| Compound | Space group | Theory | Result |
|---|---|---|---|
| CuIn5 | P4/mmm | r2SCAN meta-GGA | states at the Fermi level 0.41 per eV per atom |
| orthorhombic AlAsCa | Cmcm, orthorhombic | r2SCAN meta-GGA | mean Bader charge (Ca) 1.41 e; mean Bader charge (Al) 0.66 e; mean Bader charge (As) -2.07 e |
| rhombohedral HgK₄P₂ | R3̄m, rhombohedral | r²SCAN+rVV10 | mean electron mass 0.32 m_e |
| YPd14In | P4/mmm | r2SCAN meta-GGA | plasma frequency 3.78 eV; rms Fermi velocity 3.11 ×10⁵ m/s; resistivity times mean free path 12.5 ×10⁻¹⁶ Ω m²; lowest plasma frequency 3.32 eV; highest plasma frequency 4.00 eV; resistivity times mean free path along best axis 11.4 ×10⁻¹⁶ Ω m² |